DFT results

According to PBEsol, Zn₂SSe [P4̄m2] has a volume of 20.8 Å³/atom.